Calculated properties

r2SCAN gives LaAuBi2 (space group P4/nmm) a formation energy of -0.7 eV/atom.
r2SCAN predicts that LaAuO2 (space group P63/mmc) has a formation energy of -2.4 eV/atom.
r2SCAN gives CdTiO3 (space group Pna21) a formation energy of -2.5 eV/atom. Experimentally, CdTiO3 (hexagonal, R-3) has a formation enthalpy of -1186.6 kJ/mol (298 K).
r2SCAN+rVV10 gives Au3Pb2 (space group P-3m1) a formation energy of 0.0 eV/atom.